Calculated properties

Within DFT (r2SCAN), Ir4TiY2P3 (P-4m2, tetragonal) is found to have a Re ε_r at 633 nm wavelength of 12 and an imaginary part of the dielectric function at 633 nm of 10. VTiSi (Pnma, orthorhombic) was studied in DFT (r2SCAN), where its Re ε_r at 633 nm wavelength equals 1.9 and its imaginary part of the dielectric function at 633 nm equals 21. Within DFT (r2SCAN), Sn2AgRh2 (P4/mbm, tetragonal) is found to have a Re ε_r at 633 nm wavelength of 2.8 and an imaginary part of the dielectric function at 633 nm of 17. Ag3Mg9Sr (C2/m, monoclinic) was studied in DFT (r2SCAN), where its Re ε_r at 633 nm wavelength equals -17 and its imaginary part of the dielectric function at 633 nm equals 12. Co2FeSc3 (P4/mmm, tetragonal) was studied in DFT (r2SCAN), where its Re ε_r at 633 nm wavelength equals 5.5 and its imaginary part of the dielectric function at 633 nm equals 14. Within DFT (r2SCAN), Sc2NTe (R-3m) is found to have a Re ε_r at 633 nm wavelength of 9.9 and an imaginary part of the dielectric function at 633 nm of 7.9. Within DFT (r2SCAN), AuAg3Sc4 (P4/mmm, tetragonal) is found to have a Re ε_r at 633 nm wavelength of -2.4 and an imaginary part of the dielectric function at 633 nm of 5.9. Al4Y (Imma, orthorhombic) was studied in DFT (r2SCAN), where its Re ε_r at 633 nm wavelength equals -8.4 and its imaginary part of the dielectric function at 633 nm equals 39. Within DFT (r2SCAN), Fe4MnHf (F-43m, cubic) is found to have a Re ε_r at 633 nm wavelength of -2.3 and an imaginary part of the dielectric function at 633 nm of 30. Al2RhMn (P4/mmm, tetragonal) was studied in DFT (r2SCAN), where its Re ε_r at 633 nm wavelength equals -2.5 and its imaginary part of the dielectric function at 633 nm equals 20. Ga2In2Au3 (C2/m, monoclinic) was studied in DFT (r2SCAN), where its Re ε_r at 633 nm wavelength equals -18 and its imaginary part of the dielectric function at 633 nm equals 24. In4Au4Ba3 (I-43m, cubic) was studied in DFT (r2SCAN), where its Re ε_r at 633 nm wavelength equals 2.1 and its imaginary part of the dielectric function at 633 nm equals 14. Within DFT (r2SCAN), Pb4AuCa5 (P4/mmm, tetragonal) is found to have a Re ε_r at 633 nm wavelength of -8.7 and an imaginary part of the dielectric function at 633 nm of 8.0. Within DFT (r2SCAN), YSc2RhPd2Sn3 (Amm2) is found to have a Re ε_r at 633 nm wavelength of 13 and an imaginary part of the dielectric function at 633 nm of 23. Within DFT (r2SCAN), Ga2AuIrSr (P4/nmm, tetragonal) is found to have a Re ε_r at 633 nm wavelength of -8.0 and an imaginary part of the dielectric function at 633 nm of 19. Within DFT (r2SCAN), ZnNi2Sr2 (C2/c, monoclinic) is found to have a Re ε_r at 633 nm wavelength of -5.4 and an imaginary part of the dielectric function at 633 nm of 13.